Calculated properties

We ran DFT-HSE06 on Li on Ga's site next to Zn on Ga's site in wurtzite GaN in P63mc (net spin 1 μB at charge 0 and 2 μB at charge -1, in a metastable form at charge -1) (remark: from an extrapolated curve; such barriers missed their lab check, and real ones can be far lower) and found that its activation barrier for capture of an electron at charge 0, Marcus model is 0.09 eV, its classical activation energy for hole capture at charge -1, from the CC diagram is 1.32 eV and its hole capture barrier from Marcus theory (initial charge state -1) is 0.83 eV.

When a Ga atom (bonded to 5 O; to 6 O without the defect; 1.90 Å from the defect) at an O vacancy (charge 0; the missing O was bonded to 2 In and 1 Ga; nearest metals In at 1.7 Å, Ga at 1.9 Å, In at 2.4 Å, In at 3.4 Å and In at 3.4 Å) in amorphous In-Ga oxide (In:Ga = 2:1) is calculated with DFT-r2SCAN (remark: not checked against measurements; a learned potential made the glass; it may ionize in a larger cell; with the core hole its sign may differ), the initial-state Ga 1s binding energy relative to the average for gallium in the defect-free film is -0.15 eV and the initial-state ΔBE(Ga 1s) vs. the same atom without the defect is 0.55 eV.

We ran DFT-r2SCAN on a K$_{\mathrm{Zr}}$ center in HfO$_4$Zr in P2$_1$ (alloy with an ordered atomic arrangement) and found that its shortest K–O separation, defect charge +1 is 2.35 Å, its displacement of K from the lattice site in charge state +1 is 0.39 Å, its shortest K–O separation, defect charge -2 is 2.30 Å and its displacement of K from the lattice site in charge state -2 is 0.16 Å.

When an ordered monolayer of the thiol C6HF5S (R-SH → RS* + ½ H2, R = pentafluorophenyl) on pristine (111) facet of Ag (3.97 molecules per square nanometre, with 2 in the computational cell) is calculated with r2SCAN+rVV10 on rev-vdW-DF2 geometries (remark: not checked against measurements; without the metal adatoms that real thiolates bind), the SAM formation energy per molecule vs the unfunctionalized surface and gas-phase precursor (negative if exothermic) is -1.24 eV.

When a Pt$_{\mathrm{La}}$ center in rhombohedral perovskite AlLaO$_3$ is calculated with DFT-HSE06 (remark: spin-orbit coupling matters here, and is left out; less sure for a partly filled d or f shell; r2SCAN misplaces the host's 4f levels; the host's gap may be too narrow), the (2−/−) double acceptor level above the valence band is 3.34 eV, the (2−/−) double acceptor level below the conduction band is 2.14 eV, the (3−/2−) triple acceptor level above the valence band is 4.25 eV and the (3−/2−) triple acceptor level below the conduction band is 1.23 eV.

We ran rev-vdW-DF2//r2SCAN+rVV10 on diamond(111), with one H on each top C atom, after replacing 9.1 H per nm² by F (0.88 nm² supercell) (remark: r2SCAN+rVV10 missed its lab check on level shifts) and found that its vacuum level shift relative to the unmodified surface, referenced to the electrostatic potential deep in the slab is 2.48 eV.

When an O vacancy with added N near the interface of amorphous Al$_2$O$_3$ on ZnO(11-20) (0.5 Å from interface 1 on the ZnO side) is calculated with DFT-HSE06 (remark: one site in one model; a metastable level; the defect moves or rebonds away from this site; an unsure charge correction; its depth differs with its charge; this method missed its lab check), the +5/+4 trap level above the ZnO valence band edge is 1.01 eV.

We ran RPBE//rev-vdW-DF2 on the reaction MoH2Cp2* → MoHCp2* + H* on Mo(111) (remark: this method puts whole depositions too far uphill; an adsorbate's ring lies on the surface, and has nearly left its metal) and found that its reaction energy at infinite separation of the adsorbed species is -0.24 eV.

When CdS in P63mc (wurtzite structure, in tension along [10-10], other stresses relaxed) is calculated with DFT-PBEsol (remark: the same calculation in r2SCAN missed its lab check; the crystal gives way abruptly), the theoretical tensile strength, taken at the first true-stress peak is 9.63 GPa.

We ran B3LYP-D4/C-PCM with no outer waters on aqueous [TaO(C2O4)(OH)3]²⁻ (distorted octahedral, singlet, ligand bound by 2 carboxyl O; ligand, in any protonation state: oxalate) and found that its max. harmonic vib. freq. is 3821 cm⁻¹.

We ran RPBE on r2SCAN geometries on a recoiling Te atom in Sb2Te3 (tetradymite structure, bonded to 6 Sb, 140-atom cell at 0 K, at r2SCAN+rVV10's lattice, kicked along [-0.35 1 -0.65 0.03], 36° from pointing at a bonded neighbour, on a line that passes 0.9 Å from the Te atom 4.2 Å ahead, one trajectory after a recoil of 10.9 eV) (remark: not checked against measurements) and found that its stored defect energy after relaxation is 1.13 eV.

When the elementary step MoOCl$_4$(ads) + H(ads) → MoOCl$_3$(ads) + HCl(ads) on tetragonal MoSi$_2$(112) (Si termination) precovered with 7.3 H nm⁻² (supercell area of 1.24 nm²) is calculated with rev-vdW-DF2 (remark: this method missed its lab check on clean surfaces' barriers; the layer rearranges into a higher form than its reference, and a lower one may exist; the surface itself rearranges; the barrier may be too low, as DFT didn't follow the whole path; DFT didn't follow the whole path; further bonds break past the saddle), the barrier height from the separately adsorbed reactants is 2.00 eV.

We ran RPBE//r2SCAN+rVV10 on the reaction In(CF3COO)2* + F* → In vacancy + InF(CF3COO)2(g) at a top In atom (originally bonded to 6 F) on InF3(01-12) (1.17 nm² cell) (remark: not checked against measurements; a state may be metastable) and found that its ΔE$_{des}$ of the etch product is 2.18 eV.

We ran HSE06 ΔSCF on r2SCAN geometries on a Ga atom (with a share of the trapped electrons; neighbours O at 1.91, 1.92 and 1.93 Å; nearest metal Ga at 2.47 Å; 2.02 Å from the defect) at an O vacancy (charge 0; the missing O was bonded to 2 Ga and 1 Zn; nearest metals Ga at 0.9 Å, Ga at 2.0 Å, Zn at 2.2 Å, Zn at 2.9 Å and Ga at 3.2 Å) in amorphous In-Ga-Zn-O (In:Ga:Zn = 2:3:1) (remark: not checked against measurements; a learned potential made the glass; includes a lasting rearrangement of the glass) and found that its Ga 2p chemical shift in binding energy, referenced to the average of all Ga sites in the defect-free film is -0.21 eV.

When a Co$_{\mathrm{i}}$ center in sapphire (Al$_2$O$_3$) (charge 0, spin 1/2, about C1 symmetry, nucleus: O with 4 Al at 1.89 to 2.00 Å, 2.37 Å from the atom with the most spin) is calculated with PBEsol on HSE06 geometries (remark: this charge is never the stable one), the ¹⁷O Fermi contact term is -27.1 MHz, the ¹⁷O dipolar hyperfine coupling T (A∥ = a$_{iso}$ + 2T) is -4.61 MHz, the C$_Q$(¹⁷O) is 1.43 MHz and the atomic spin population (Voronoi partitioning) is 0.028 electrons.

When an O atom (neighbours Ga at 1.90 Å (which has 4 O), Zn at 2.06 Å (4 O), In at 2.10 Å (4 O), In at 2.29 Å (5 O); 2.2 Å from the defect) at an O vacancy (charge +2; the missing O was bonded to 2 In, 1 Ga and 1 Zn; nearest metals In at 2.1 Å, Zn at 2.3 Å, Ga at 2.5 Å, In at 2.7 Å and In at 3.4 Å) in amorphous In-Ga-Zn oxide (In:Ga:Zn = 4:2:3) is calculated with HSE06 ΔSCF on r2SCAN geometries (remark: not checked against measurements; a learned potential made the glass; without the cell's charged background, about 0.2 eV higher per unit of positive charge), the O 1s chemical shift in binding energy, referenced to the average of all O sites in the defect-free film is 0.88 eV.

When gaseous SnH3(SMe) (name: trihydrido(methanethiolato)tin) is calculated with binary-encounter-Bethe (BEB) theory on G0W0 levels//ωB97X-D3(BJ) (remark: this method missed its lab check), the maximum total electron ionization cross section σ$_{max}$ is 12.7 Å².

We ran r2SCAN on HSE06 geometries on a vanadium atom occupying a silicon lattice site in sinoite (N$_2$OSi$_2$) (charge -1, spin 1, about C1 symmetry, nucleus: Si with 1 O at 1.63 Å and 3 N at 1.68 to 1.74 Å, 3.06 Å from the atom with the most spin) (remark: the isotropic part lacks core polarization) and found that its Fermi-contact hyperfine coupling a for silicon-29 is -16.8 MHz and its anisotropic ²⁹Si hyperfine constant b (A∥ = a + 2b) is -1.00 MHz.

When the etch step (*N)2(*NH)SiF + HF(g) + NH3(g) → (*N)(*NH)SiF2 + *NH + NH3(g) (HF breaking the Si-N back bond (to *N), with NH3 as the proton's relay) on β-Si$_3$N$_4$(0001) surface with 6.0 NH$_2$ and 6.0 NH groups per nm² (1.50 nm² supercell) is calculated with ωB97M-V//r2SCAN+rVV10 with a CCSD(T) cluster correction (remark: r2SCAN+rVV10 missed its lab check on barriers; a higher saddle may lie on the way; the saddle covers only a later part of the step), the activation barrier relative to the adsorbed state is 1.22 eV and the saddle-point energy relative to the separated reactants is 0.24 eV.

We ran DFT-PBEsol on adsorbed atomic N on the (110) surface of W in Im-3m (unreconstructed, with the step along [1-11], on the vicinal (5 4 -1) surface with terraces 11.6 Å wide, one N per 8.2 Å of step, with N at the step, bonded to 2 W of the terrace and 1 W of the step's foot) (remark: not checked against measurements; on a coarse k-mesh; may be a saddle) and found that its relative energy ΔE with respect to the preferred site at the step is 0.35 eV.

We ran r2SCAN+rVV10 on the etch step (*O)2SiF2 + HF(g) + HF(g) → (*O)SiF3 + *OH + HF(g) (HF breaking the Si-O back bond, with a second HF as the proton's relay; once the site has reacted with 1 HF) on low-cristobalite SiO$_2$(101) with 4.9 NH$_2$ per square nanometre (cell area 1.63 nm²) (remark: the surface is metastable, as it has a lower form) and found that its calculated initial thin-slab band gap including surface states is 5.37 eV and its calculated thin-slab band gap including surface states after the reaction step and removal of any gaseous product is 5.21 eV.

We ran PBEsol on r2SCAN geometries on one impact of a neutral 50 eV Ar atom on clean Ge(100) (p(2×2), buckled dimers) (incident along the surface normal, on a trajectory passing 0.78 Å from the Ge atom 3.0 Å below the top and 1.28 Å from the Ge atom 4.4 Å below the top, substrate at 0 K, at the moment of maximum force on the projectile) (remark: not checked against measurements; one trajectory, not a mean) and found that its potential energy referenced to the undisturbed surface and a distant projectile is 22.77 eV.

When an O atom (bonded to 2 Ga and 1 Zn at 1.84 to 2.11 Å) in amorphous gallium-zinc oxide (5:1 Ga:Zn) (defect-free, melt-quenched sample 4) is calculated with r2SCAN with semicore states (remark: such values missed their lab check; a learned potential made the glass), the ¹⁷O NMR quadrupolar coupling parameter C_Q is 3.79 MHz.

We ran r2SCAN+rVV10 on wurtzite GaN with Zn on 8.33% of the cation sites and Hf on 8.33% of the cation sites ((0001) film at 0% biaxial strain, one quasi-random Ga40Zn4Hf4N48 cell, uniform polarization reversal through the layered hexagonal structure) (remark: this method missed its lab check; real films switch at far lower fields) and found that its E$_c$,int from the path's maximum slope, forward direction is 37.0 MV/cm and its homogeneous-switching coercive field from the path's steepest slope, backward is 36.7 MV/cm.